Calculations on LaMg2Zn2In2 (space group R-3m, no. 166) with r²SCAN yield an imaginary dielectric function ε_2 (interband only) at 0.5 eV of 22, an imaginary dielectric function ε_2 (interband only) at 0.75 eV of 21, an imaginary dielectric function ε_2 (interband only) at 1 eV of 28, an imaginary dielectric function ε_2 (interband only) at 1.25 eV of 27, an imaginary dielectric function ε_2 (interband only) at 1.5 eV of 24 and an imaginary dielectric function ε_2 (interband only) at 2 eV of 28.
With r²SCAN, we obtain for La6CoRh (space group R-3, no. 148) an imaginary dielectric function ε_2 (interband only) at 0.5 eV of 64, an imaginary dielectric function ε_2 (interband only) at 0.75 eV of 48, an imaginary dielectric function ε_2 (interband only) at 1 eV of 43, an imaginary dielectric function ε_2 (interband only) at 1.25 eV of 34, an imaginary dielectric function ε_2 (interband only) at 1.5 eV of 27 and an imaginary dielectric function ε_2 (interband only) at 2 eV of 19.
Calculations on ZrTiCo4 (space group F-43m) with r²SCAN yield an imaginary dielectric function ε_2 (interband only) at 0.5 eV of 81, an imaginary dielectric function ε_2 (interband only) at 0.75 eV of 65, an imaginary dielectric function ε_2 (interband only) at 1 eV of 63, an imaginary dielectric function ε_2 (interband only) at 1.25 eV of 48, an imaginary dielectric function ε_2 (interband only) at 1.5 eV of 33 and an imaginary dielectric function ε_2 (interband only) at 2 eV of 25.
With r²SCAN, we obtain for NiSiSb (space group P2_1/c, no. 14) an imaginary dielectric function ε_2 (interband only) at 0.5 eV of 15, an imaginary dielectric function ε_2 (interband only) at 0.75 eV of 18, an imaginary dielectric function ε_2 (interband only) at 1 eV of 23, an imaginary dielectric function ε_2 (interband only) at 1.25 eV of 29, an imaginary dielectric function ε_2 (interband only) at 1.5 eV of 35 and an imaginary dielectric function ε_2 (interband only) at 2 eV of 38.
Calculations on Sc2Ir4AlSi3 (space group P-4m2) with r²SCAN yield an imaginary dielectric function ε_2 (interband only) at 0.5 eV of 56, an imaginary dielectric function ε_2 (interband only) at 0.75 eV of 41, an imaginary dielectric function ε_2 (interband only) at 1 eV of 32, an imaginary dielectric function ε_2 (interband only) at 1.25 eV of 22, an imaginary dielectric function ε_2 (interband only) at 1.5 eV of 19 and an imaginary dielectric function ε_2 (interband only) at 2 eV of 16.
Calculations on Y2ScAu6 (space group C2/m, no. 12) with r²SCAN yield an imaginary dielectric function ε_2 (interband only) at 3 eV of 10 and an imaginary dielectric function ε_2 (interband only) at 5 eV of 8.7.
With r²SCAN, we obtain for Cu3PO4 (space group P-43m) an imaginary dielectric function ε_2 (interband only) at 3 eV of 1.7 and an imaginary dielectric function ε_2 (interband only) at 5 eV of 2.1.
With r²SCAN, we obtain for La2PdPt4Sn3 (space group P-4m2, no. 115) an imaginary dielectric function ε_2 (interband only) at 3 eV of 8.4 and an imaginary dielectric function ε_2 (interband only) at 5 eV of 8.1.
With r²SCAN, we obtain for A15 V3Pd an imaginary dielectric function ε_2 (interband only) at 0.5 eV of 127, an imaginary dielectric function ε_2 (interband only) at 0.75 eV of 73, an imaginary dielectric function ε_2 (interband only) at 1 eV of 58, an imaginary dielectric function ε_2 (interband only) at 1.25 eV of 55, an imaginary dielectric function ε_2 (interband only) at 1.5 eV of 50 and an imaginary dielectric function ε_2 (interband only) at 2 eV of 35.
With r²SCAN, we obtain for Ba3Ag2Al7 (space group R-3m) an imaginary dielectric function ε_2 (interband only) at 3 eV of 13 and an imaginary dielectric function ε_2 (interband only) at 5 eV of 4.3.
Calculations on HfZr3Zn4 (space group P4/mmm, no. 123) with r²SCAN yield an imaginary dielectric function ε_2 (interband only) at 3 eV of 15 and an imaginary dielectric function ε_2 (interband only) at 5 eV of 6.4.
With r²SCAN, we obtain for Ag5Zn3 (space group Cmmm, no. 65) an imaginary dielectric function ε_2 (interband only) at 3 eV of 5.4 and an imaginary dielectric function ε_2 (interband only) at 5 eV of 3.6.
With r²SCAN, we obtain for MnFe3Al2 (space group Cmmm, no. 65) an imaginary dielectric function ε_2 (interband only) at 3 eV of 12 and an imaginary dielectric function ε_2 (interband only) at 5 eV of 8.1.
Calculations on Ba3Bi2CdO9 (space group P-3m1, no. 164) with r²SCAN yield an imaginary dielectric function ε_2 (interband only) at 0.5 eV of 1.0, an imaginary dielectric function ε_2 (interband only) at 0.75 eV of 1.2, an imaginary dielectric function ε_2 (interband only) at 1 eV of 1.7, an imaginary dielectric function ε_2 (interband only) at 1.25 eV of 2.0, an imaginary dielectric function ε_2 (interband only) at 1.5 eV of 1.9 and an imaginary dielectric function ε_2 (interband only) at 2 eV of 1.8.
Calculations on LuPu2O4 (space group Fd-3m, no. 227) with r2SCAN+U yield an imaginary dielectric function ε_2 (interband only) at 3 eV of 1.8 and an imaginary dielectric function ε_2 (interband only) at 5 eV of 1.7.
Calculations on Mg2Pt3Si2 (space group R3m, no. 160) with r²SCAN yield an imaginary dielectric function ε_2 (interband only) at 3 eV of 7.8 and an imaginary dielectric function ε_2 (interband only) at 5 eV of 7.0.
With r2SCAN+rVV10, we obtain for Ba3IrCl2 (space group C2/m, no. 12) an imaginary dielectric function ε_2 (interband only) at 3 eV of 8.0 and an imaginary dielectric function ε_2 (interband only) at 5 eV of 4.4.
Calculations on MgIn2As2 (space group P6_3/mmc, no. 194) with r²SCAN yield an imaginary dielectric function ε_2 (interband only) at 3 eV of 25 and an imaginary dielectric function ε_2 (interband only) at 5 eV of 12.
Calculations on La2IrPd3Al4 (space group P-4m2, no. 115) with r²SCAN yield an imaginary dielectric function ε_2 (interband only) at 0.5 eV of 79, an imaginary dielectric function ε_2 (interband only) at 0.75 eV of 52, an imaginary dielectric function ε_2 (interband only) at 1 eV of 42, an imaginary dielectric function ε_2 (interband only) at 1.25 eV of 25, an imaginary dielectric function ε_2 (interband only) at 1.5 eV of 18 and an imaginary dielectric function ε_2 (interband only) at 2 eV of 16.
With r2SCAN+rVV10, we obtain for NiRhTe4 (space group C2/m, no. 12) an imaginary dielectric function ε_2 (interband only) at 3 eV of 10 and an imaginary dielectric function ε_2 (interband only) at 5 eV of 5.5.
With r²SCAN, we obtain for GdOs2Al2B (space group P4/mmm, no. 123) an imaginary dielectric function ε_2 (interband only) at 3 eV of 8.6 and an imaginary dielectric function ε_2 (interband only) at 5 eV of 9.9.
Calculations on CaMg3Ni2 (space group P6/mmm, no. 191) with r²SCAN yield an imaginary dielectric function ε_2 (interband only) at 0.5 eV of 61, an imaginary dielectric function ε_2 (interband only) at 0.75 eV of 34, an imaginary dielectric function ε_2 (interband only) at 1 eV of 19, an imaginary dielectric function ε_2 (interband only) at 1.25 eV of 16, an imaginary dielectric function ε_2 (interband only) at 1.5 eV of 15 and an imaginary dielectric function ε_2 (interband only) at 2 eV of 15.
With r²SCAN, we obtain for L12 Pd3Au (space group Pm-3m, no. 221) an imaginary dielectric function ε_2 (interband only) at 3 eV of 9.3 and an imaginary dielectric function ε_2 (interband only) at 5 eV of 4.7.
Calculations on YTa2Fe3 (space group P4/mmm, no. 123) with r²SCAN yield an imaginary dielectric function ε_2 (interband only) at 0.5 eV of 55, an imaginary dielectric function ε_2 (interband only) at 0.75 eV of 49, an imaginary dielectric function ε_2 (interband only) at 1 eV of 42, an imaginary dielectric function ε_2 (interband only) at 1.25 eV of 33, an imaginary dielectric function ε_2 (interband only) at 1.5 eV of 27 and an imaginary dielectric function ε_2 (interband only) at 2 eV of 22.